In2AgSb (space group P4/mmm) was studied in DFT-r2SCAN, where its N(E) within ~0.2 eV of EF equals 0.425 states/eV per atom and its average vF equals 9.892 10⁵ m/s.